compound	symmetry	system	method	cubic-to-harmonic force ratio in percent at classical thermal displacements	% of heat-carrying phonon scattering from 4ph processes	wave-like tunneling share of κ_L in percent
AlS4ScZn	Imma	at 600 K	r2SCAN	26	11	12
Na2O3Pd	C2/m	at 600 K	r2SCAN	22	22	10
CoCuF6Ga	P-31c	at 300 K	r²SCAN+U	21	20	32
Mn5Si3-type Si3Zr5	P63/mcm	at 600 K	r2SCAN	17	5	3
Ba2La2Mn4O11	Cmmm	at 600 K	r²SCAN+U	22	11	28
SrTeO3	P21/c	at 600 K	r2SCAN	24	21	35
Bi2Ca4O9	P-3c1	at 300 K	r2SCAN	17	3	7
GeTe	Pnma	at 300 K	r²SCAN+rVV10	20	19	2
CuO5Ti2	C2/c	at 600 K	r2SCAN	22	15	35
Al2PbS4	Cccm	at 300 K	r2SCAN	16	24	16
AgO6SbTe	P-31c	at 300 K	r2SCAN	13	18	6
barium platinate	P63mc	at 300 K	r2SCAN	15	11	2
BaTe2O6	Cmcm	at 300 K	r2SCAN	15	16	19
four-layer hexagonal barium ruthenate	-	at 600 K	r2SCAN	27	19	23
MgO4RhSc	Imma	at 600 K	r2SCAN	22	8	4
calcium indate	Cmcm	at 600 K	r2SCAN	23	21	18